Formula  Space group  Case  Method  Remark  Result
adsorbate-free (111) surface of CoSi2 with Si/Co/Si as its top three atomic layers  -  C atom (bonded to H and 2 C; one of 2 alike) of intact adsorbed pyrrole, coverage 0.91 per nm²  PBEsol ΔSCF on r2SCAN+rVV10 geometries  its lab check passed, but had no case like this  core-level C 1s binding energy (from the Fermi level, calibrated to one measured line) 284.50 eV
gaseous AlMeCl  -  name: chloro(methyl)aluminium  ωB97X-D3(BJ)  -  zero-point energy 0.996 eV; lowest harmonic wavenumber 71 cm-1; highest harmonic wavenumber 3157 cm-1
the reaction Rh(C2H4)2(acac)* → Rh(CH3C(O)CHC(CH2)O)(C2H4)2* + H* on Rh(111) precovered with 23.5 B per nm²  -  1.57 nm² cell, acac: acetylacetonate  harmonic transition-state theory on r2SCAN+rVV10//rev-vdW-DF2  the same calculation in rev-vdW-DF2 missed its lab check on clean surfaces' barriers; an adsorbed state may be short-lived; the layer has a lower arrangement that the search missed; the search may have missed a lower arrangement of the layer; the slab's lower magnetic state isn't used  log10 of the forward rate constant in s⁻¹ (200 °C) -0.5; log10 of the forward rate constant in s⁻¹ (300 °C) 1.8; log10 of the forward rate constant in s⁻¹ (400 °C) 3.3
single Ru adatom on a free-standing pristine 1H-MoSe2 monolayer  -  -  HSE06+rVV10 on r2SCAN+rVV10 geometries  the same calculation in r2SCAN+rVV10 missed its lab check; a lower state that displaces an atom of the sheet isn't counted  binding energy (at its deepest site, against the free atom, positive if bound) 2.18 eV
polar orthorhombic (Pca21) Hf0.5Zr0.5O2 with S on 6.25% of the anion sites  -  stress-free, one quasi-random Hf16Zr16O60S4 cell  r2SCAN  -  mean static permittivity (at fixed strain) 26.3; static permittivity along the long axis a (at fixed strain) 22.9; static permittivity along b (at fixed strain) 26.1; static permittivity along the polar axis c (at fixed strain) 29.9
a 5-atom Ni cluster on bare AlN(10-10)  -  lowest heaped or upright form  r2SCAN+rVV10  the program warned about an electronic state  shortest Ni-Ni distance within the cluster 2.24 Å; shortest distance to a surface N atom 2.00 Å; net Bader charge on the cluster -0.43 e; net Hirshfeld spin moment on the cluster 0.0 μB; adhesion energy against the free cluster frozen in this shape (positive if bound) 7.83 eV
Heusler Ni2CuSb  -  r2SCAN structure  r2SCAN+SOC  the lattice has imaginary phonons at 295 K in one or more functionals  mean Fermi velocity 6.88 ×10⁵ m/s
otherwise unpassivated AlAs(110) surface  -  reaction AsH3(g) + CH3* → AsH2* + CH4(g) (exchange with a surface group; the molecule's H atom bonds to the surface group's C atom, and the rest of the molecule stays on the surface) at a surface Al atom, a neighbouring As bears H, 1.36 nm² cell  HSE06-D3(BJ)//r2SCAN+rVV10  not checked against measurements; the barrier may be largely the molecule's release from another site  activation barrier (from the adsorbed state) 1.75 eV; transition-state energy (relative to the separated reactants) 0.62 eV; reverse barrier (from the adsorbed products) 1.52 eV
the gas-phase oxidative addition RhCl3 + HCl → RhHCl4  -  -  ωB97X-D3(BJ)  a ground state's spin is unsure  Hirshfeld charge on the Rh in the first reactant 0.47 e
zircon-type HfSiO4  -  vacant Si site, charge 0, spin 1, about C1 symmetry  DD-PBE0 on HSE06 geometries  such values missed their lab check; a lower, rearranged state exists; the state is in doubt; not corrected for spin contamination  zero-field splitting D (spin-spin part only) 55903 MHz; size of the zero-field splitting E (spin-spin part only) 301 MHz
CH3 adlayer on the Si/Ti-terminated Ti5Si3(0001) surface  -  1.44 nm² cell  rev-vdW-DF2  the program warned about an electronic state  work function (8.3 per nm²) 3.99 eV; mean Bader charge per adsorbate (8.3 per nm²) -0.65 e
clean Ru(0001) surface  -  (diisopropylamino)silane adsorbed on a full inhibitor layer of butanethiol (bound by BuSH → C4H9S* + ½ H2; 5.7 per nm²), 1.57 nm² cell  optB88-vdW//r2SCAN+rVV10  not checked against measurements  molecular adsorption energy (negative if bound) -0.52 eV
amorphous HfO2 with 6.7 OH per nm²  -  HfI4 adsorbed on a full inhibitor layer of aniline (bound by aniline + OH* → C6H6N* + H2O; 4.2 per nm²), less one molecule per cell,, 1.19 nm² cell  r2SCAN+rVV10  one patch of a glass that a learned potential made  shortest distance from the molecule's I to an inhibitor's H 2.99 Å; height of the precursor's Hf above the undisturbed layer's top heavy atom 0.1 Å; net Bader charge of the adsorbed molecule 0.05 e
amorphous In-Ga-Zn-O (In:Ga:Zn = 2:1:2)  -  O atom (bonded to 2 In and 2 Zn; 2.63 Å from the defect) at an O vacancy holding one H (charge -1; as H on metal; the missing O was bonded to 3 In and 1 Ga; nearest metals Ga at 1.6 Å, In at 2.2 Å, In at 2.4 Å, In at 2.5 Å and Ga at 3.4 Å)  LAK on r2SCAN geometries  such values missed their lab check; a learned potential made the glass; it may ionize in a larger cell; metals trap two of the electrons, and in HSE06 such forms are almost never as stable as charge +1; includes a lasting rearrangement of the glass  quadrupole coupling C_Q of ¹⁷O -1.66 MHz
Ni-decorated Σ9 [1-10] (221) symmetrical tilt GB in CsCl-type NiAl (Ni on Al sites)  -  4.06 solute atoms per nm²  r2SCAN  a lower structure may exist  shortest Ni-Ni distance 2.34 Å; shortest Ni-Al distance 2.39 Å; Bader charge of the Ni solute -0.60 e; expansion normal to the boundary, relative to the clean one -0.14 Å
zinc blende AlP  -  P vacancy, charge +1, no free-carrier scattering, 1e20 defects/cm³  r2SCAN + T-matrix and Boltzmann transport  this method missed its lab check on dopants that give free carriers; the defect's scattering is probably a little low; a lower structure may have been missed; this charge state may not be the stable one; rough, as an atom is too loosely held to be harmonic  lattice thermal conductivity at 200 K 46.8 W/(m K); lattice thermal conductivity at 400 K 29.0 W/(m K); lattice thermal conductivity at 600 K 21.6 W/(m K)
C  Fd-3m  B on C's site next to a vacancy of C, charge 0, spin 1/2, about Cs symmetry, nucleus: C with 3 C at 1.50 to 1.51 Å, 2.67 Å from the atom with the most spin  DD-PBE0 on HSE06 geometries  may be spin-contaminated  isotropic ¹³C hyperfine coupling a -41.9 MHz; axial ¹³C hyperfine coupling b (A∥ = a + 2b) -18.9 MHz; net spin on the atom (in its Voronoi cell) -0.185 electrons
hydroxylated monoclinic ZrO2(-111) surface (4.5 bridging OH/nm²)  -  O atom (bonded to H and C, and to Zr of the surface; donating an H bond to O) of intact adsorbed acetylacetone (enol), coverage 0.75 per nm²  PBEsol ΔSCF on r2SCAN+rVV10 geometries  its lab check passed, but had no case like this; at best metastable, as a reacted form is lower; a bond of the surface opens  core-level O 1s binding energy (from the vacuum level of the adsorbate-free surface, calibrated to one measured line) 537.68 eV; core-level O 1s binding-energy shift (relative to the substrate's own line) 2.86 eV
amorphous InGaZnO4 of low density (5.24 g/cm³)  -  O atom (bonded to 1 In, 2 Ga and 1 Zn; 3.29 Å from the defect) at interstitial H (charge +1; as a hydroxyl; nearest metals In at 2.6 Å, Zn at 2.6 Å, Ga at 2.7 Å, In at 2.8 Å and Zn at 2.8 Å)  HSE06 on r2SCAN geometries  such values missed their lab check; a learned potential made the glass  quadrupole coupling C_Q of ¹⁷O 5.14 MHz
hydroxyl-terminated α-Al2O3(0001) at a bridging OH coverage of 15.3 nm⁻²  -  B atom (in BCl; bonded to Cl, and to 2 O of the surface) of the adsorbed product of the step O-H* + O-BCl2* → (O)2BCl* + HCl (earlier: BCl3 binds at O-H and loses Cl as HCl), coverage 0.73 per nm²  r2SCAN ΔSCF on r2SCAN+rVV10 geometries  its lab check passed, but had no case like this; the product may have lower forms  core-level B 1s binding energy (from the vacuum level of the adsorbate-free surface, calibrated to one measured line) 196.72 eV
amorphous In-Ga-Zn oxide (In:Ga:Zn = 10:1:1)  -  In atom (neighbours O at 2.04, 2.05, 2.09 and 2.24 Å; nearest metal Zn at 2.98 Å; 2.43 Å from the defect) at an O vacancy (charge +1; the missing O was bonded to 4 In; nearest metals In at 2.2 Å, In at 2.3 Å, In at 2.4 Å and In at 2.7 Å)  HSE06 on r2SCAN geometries  not checked against measurements; a learned potential made the glass; it may ionize in a larger cell; this method's Ga and In couplings were 30 to 70% too small in two measured radicals; the isotropic part lacks core polarization; this form is never the stable one in HSE06  isotropic ¹¹⁵In hyperfine coupling 275 MHz; principal ¹¹⁵In hyperfine value (smallest in size) 273 MHz; principal ¹¹⁵In hyperfine value (middle in size) 275 MHz; principal ¹¹⁵In hyperfine value (largest in size) 278 MHz
beta-Si3N4  P6_3/m, hexagonal  substitutional Au on the Si site, charge 0, spin 1/2, about C1 symmetry, nucleus: N with 2 Si at 1.73 to 1.74 Å and 1 Au at 2.05 Å, 3.05 Å from the atom with the most spin  HSE06  the ground state is unsure  isotropic ¹⁴N hyperfine coupling a 13.0 MHz; axial ¹⁴N hyperfine coupling b (A∥ = a + 2b) 6.77 MHz; net spin on the atom (in its Voronoi cell) 0.106 electrons; net s spin on the atom (in its PAW sphere) 0.006 electrons; net p spin on the atom (in its PAW sphere) 0.074 electrons
gas-phase DEA channel CF3CF2CHF2 + e⁻ → CHF2CF2 + CF3⁻  -  parent molecule: 1,1,1,2,2,3,3-heptafluoropropane  PBE0-D3(BJ)//ωB97X-D3(BJ)  not checked against measurements  thermochemical threshold energy at 0 K 2.23 eV
an isolated pair of neutral C and S atoms  -  lowest electronic state found, positive if the S end is positive  scalar-relativistic r2SCAN  the basis may hold a barely bound electron too tightly  dipole moment (0.15 Å apart) -3.06 D